With DFT (PBE), we obtain for Gd2EuO3 in Imm2 (+3% uniaxial strain along [100]) a longest Gd–neighbour distance in the first coordination sphere of 2.334 angstrom and an average Poisson strain of -0.901 %. Calculations on GdPd in Cmcm, No. 63 (-0.5% uniaxial strain parallel to [010]) with DFT (PBEsol) yield a longest Gd–neighbour distance in the first coordination sphere of 2.990 angstrom and an average Poisson strain of 0.210 %. With DFT (PBEsol), we obtain for GdCoNi4 in Cmmm, No. 65 (+0.5% uniaxial strain parallel to [100]) a longest Gd–neighbour distance in the first coordination sphere of 3.135 angstrom and an average Poisson strain of -0.137 %. With DFT (PBEsol), we obtain for GdYGe2 in Amm2, No. 38 ((100) plane strained biaxially by +0.5%) a longest Gd–neighbour distance in the first coordination sphere of 3.213 angstrom and a lattice strain Δd/d0 of the (100) planes of -0.304 %.